Computed values

compound	theory	AFM–PM transition temperature T_N [K]	mean-field transition temperature T_MF [K]	Weiss temperature θ_W [K]	magnon bandwidth [meV]	fastest spin-wave speed [km/s]	minimum magnon velocity v_min [km/s]
weberite-type GaNiNa2F7	r²SCAN+U	12	25	-25	6.4	3.2	1.4